Calculated properties

Mg₄Sn₃ [Immm], P = 1 GPa by HSE => DOS within ~0.2 eV of EF 0.315 states/eV per atom
InGaAlSb3 [I4mm] by SCAN => DOS within ~0.2 eV of EF 0.465 states/eV per atom
IrSn2 [I4/mcm] by BEEF-vdW => DOS within ~0.2 eV of EF 0.361 states/eV per atom
HfMgTi2As2 [I4mm] by r²SCAN (remark: doubtful: the average over energy may be far from the value at the Fermi level itself, and can even change the other way) => DOS within ~0.2 eV of EF 0.856 states/eV per atom
TiPt₅P [P4/mmm] by GGA-PBEsol => DOS within ~0.2 eV of EF 0.611 states/eV per atom
HgGeBi₂ [I4̄2d], uniaxial strain ε = -1.6% along [110] by r²SCAN => DOS within ~0.2 eV of EF 0.148 states/eV per atom, strain-induced change in total energy 1.206 meV per atom, uniaxial stress (+ tensile, − compressive) -0.650 GPa
Hf₅ZrSn₂Ge [Amm2], +2.4% strain along the [010] axis, no transverse cell relaxation by GGA-PBEsol => DOS within ~0.2 eV of EF 0.359 states/eV per atom, strain-induced change in total energy 7.795 meV per atom, uniaxial stress (+ tensile, − compressive) 4.987 GPa
Hf₅Fe₄Ge [P4/mmm] by HSE => DOS within ~0.2 eV of EF 0.307 states/eV per atom
WRh₇ [Fm3̄m] by HSE => DOS within ~0.2 eV of EF 0.597 states/eV per atom
Hf₆CuGa₂ [P6̄2m], P = 8 GPa by vdW-DF2 => DOS within ~0.2 eV of EF 0.943 states/eV per atom
Ca₅PdCu₄ [P4/mmm], constrained to the Ca₅PdAg₄ lattice by HISS => DOS within ~0.2 eV of EF 0.459 states/eV per atom
Y₄SeTe₂ [R3̄m] by HSE => DOS within ~0.2 eV of EF 0.740 states/eV per atom
Sn5C3Ge2 [P3m1] by r²SCAN (remark: doubtful) => DOS within ~0.2 eV of EF 0.154 states/eV per atom
TiCo₂Si₆ [P3̄m1] by BLYP => DOS within ~0.2 eV of EF 0.369 states/eV per atom
Sn₄HgSe₂Te₃ [R3m] by MS1 => DOS within ~0.2 eV of EF 0.172 states/eV per atom
HfZr4C4P [I4/mmm] by SCAN+rVV10 => DOS within ~0.2 eV of EF 0.184 states/eV per atom
ZrHfSiGe [Pmmm], constrained to the ZrTiSiGe lattice by r²SCAN => DOS within ~0.2 eV of EF 0.377 states/eV per atom, average Fermi velocity 4.851 10⁵ m/s
Pt₂Cu₂Ga [R3̄m] by HISS => DOS within ~0.2 eV of EF 0.390 states/eV per atom
MnGeSe₄ [C2/m], constrained to the MnGeS₄ lattice by r²SCAN+rVV10 => DOS within ~0.2 eV of EF 0.234 states/eV per atom, spin polarisation of the electronic states near the Fermi level 14.67 %, Voigt–Reuss–Hill shear modulus 27.23 GPa, Hill-averaged Young's modulus 73.36 GPa, maximum local spin moment 3.040 μB, Poisson's ratio (Voigt–Reuss–Hill average) 0.347
GaAlNBi [P3m1], on the lattice of GaAlNSb by r²SCAN => DOS within ~0.2 eV of EF 0.365 states/eV per atom, average Fermi velocity 5.196 10⁵ m/s
In2AlF6 [C2/m] by DFT-LDA => DOS within ~0.2 eV of EF 0.060 states/eV per atom
NbO₂ (niobium(IV) oxide) [Fm3̄m] by r²SCAN (remark: doubtful: a missing or small moment may come from starting with too little spin, or none) => DOS within ~0.2 eV of EF 1.197 states/eV per atom, average Fermi velocity 1.797 10⁵ m/s, Voigt–Reuss–Hill shear modulus 71.89 GPa, Hill-averaged Young's modulus 199.0 GPa, ΔE relative to I41/a 251.3 meV per atom; vs lab value: NbO2 (tetragonal, I41/a): shear modulus = 97.19 GPa (296 K, Hill average from single-crystal constants, ultrasonic pulse)
MgZrCo₂ [Fm3̄m], biaxially strained by +3% in the (110) plane by GGA-PBEsol => DOS within ~0.2 eV of EF 0.443 states/eV per atom, average Fermi velocity 3.178 10⁵ m/s, strain-induced change in total energy 18.79 meV per atom, mean biaxial stress (tension positive) 6.763 GPa
FeCo₃Pt [P2₁/m], (001) plane strained biaxially by +1.5%, remaining dimensions unchanged by HISS (remark: doubtful: the cells may be in different spin or electronic states, so their differences needn't come from the stated change) => DOS within ~0.2 eV of EF 0.207 states/eV per atom, spin polarisation of the electronic states near the Fermi level -13.49 %, maximum local spin moment 3.424 μB